DFT results

ZrNb2N3 [Immm], -1.2% biaxial strain in the (100) plane by GGA-PBE => lattice constant a 3.172 Å, lattice constant b 4.416 Å, lattice constant c 9.488 Å, density 7.973 g/cm³, mean distance to the nearest neighbour 2.203 Å, shortest distance from N to its first shell of neighbours 2.201 Å
Ge5Sn3 [P3m1, #156], (11-20) biaxial strain, ε = -2% by GGA-PBE => lattice constant a 4.255 Å, lattice constant c 13.88 Å, density 5.403 g/cm³, mean distance to the nearest neighbour 2.552 Å, shortest distance from Ge to its first shell of neighbours 2.459 Å, longest distance from Ge to its first shell of neighbours 2.659 Å
Ge5SiN8 [Pm, #6], -0.5% uniaxial deformation along [010] by GGA-PBEsol => lattice constant a 7.982 Å, lattice constant b 3.039 Å, lattice constant c 7.997 Å, density 4.969 g/cm³, mean distance to the nearest neighbour 1.805 Å, shortest distance from N to its first shell of neighbours 1.739 Å
GeSc2SeTe3 [Imm2, #44], +1.5% uniaxial deformation along [010] by DFT-LDA => lattice constant a 5.642 Å, lattice constant b 5.821 Å, lattice constant c 11.08 Å, density 5.698 g/cm³, mean distance to the nearest neighbour 2.729 Å, shortest distance from Ge to its first shell of neighbours 2.581 Å
InGa2N3 [Cm, #8] by GGA-PBEsol => lattice constant a 17.20 Å, lattice constant b 3.290 Å, lattice constant c 5.378 Å, density 6.468 g/cm³, mean distance to the nearest neighbour 1.972 Å, β of the conventional cell 90.09 °
WMoS4 [P-6m2], +1% biaxial strain in the (0001) plane by PBE+D3(BJ) => lattice constant a 3.183 Å, lattice constant c 12.08 Å, density 6.393 g/cm³, mean distance to the nearest neighbour 2.410 Å, shortest distance from S to its first shell of neighbours 2.407 Å, longest distance from S to its first shell of neighbours 2.414 Å
Sc2CoAl3 [P6_3/mmc, #194] by GGA-PBE => lattice constant a 5.291 Å, lattice constant c 8.270 Å
CoNiSi2 [P2_1, #4], -1.2% uniaxial deformation along [100] by GGA-PBEsol => lattice constant a 4.360 Å, lattice constant b 4.437 Å, lattice constant c 4.442 Å, density 6.717 g/cm³, mean distance to the nearest neighbour 2.314 Å, shortest distance from Ni to its first shell of neighbours 2.327 Å